DFT results

Q: What does r²SCAN+rVV10 with HSE06 band edges give for an O_Bi center in Bi2MgBa2 in Cmc2_1 (on the 4a site, fractional coordinates 0, 0.17, 0.73)?
A: The unpaired electrons (charge +1) is 0.00 and the unpaired electrons (charge 0) is 1.

Q: What does r²SCAN with HSE06 band edges give for a H_i center in 2H-InCuO2 in P6_3/mmc?
A: The unpaired electrons (charge +1) is 0.00 and the unpaired electrons (charge 0) is 1.

Q: What does r²SCAN with HSE06 band edges give for an As_i center in quartz-type BAsO4 (remark: further charges may be stable)?
A: The unpaired electrons (charge +3) is 0.00, the unpaired electrons (charge +2) is 1, the unpaired electrons (charge +1) is 0.00 and the unpaired electrons (charge -1) is 0.00.

Q: What does r²SCAN with HSE06 band edges give for a Si_N center in AlN in P4_2/mnm (remark: further charges may be stable)?
A: The unpaired electrons (charge +3) is 0.00, the unpaired electrons (charge 0) is 1 and the unpaired electrons (charge -1) is 0.00.